Calculated properties

| crystal | space group | theory | formation energy [eV/atom] |
|---|---|---|---|
| CsCdHgGaSe4 | C2 | r2SCAN | -0.8 |